Simulation summary

Task: estimate the DFT (r2SCAN) result for the Mo-N pair (Mo on Al's site and interstitial N) in Al (Fm-3m) (108-site supercell, 4.29 Å apart, sharing 1 host neighbour, N beside 4 Al).
Answer: shortest N-Al distance 1.85 Å

Q: What does DFT (r2SCAN) give for interstitial N at the Σ3 (111)[1-10] symmetric tilt grain boundary in CsCl-type RuAl (1.62 solute atoms per nm²) (remark: the solute's site lies off the boundary plane)?
A: The shortest N-Al distance is 1.84 Å, the shortest N-Ru distance is 2.02 Å, the Bader charge of the N solute is -1.74 e and the expansion normal to the boundary, relative to the clean one is 0.10 Å.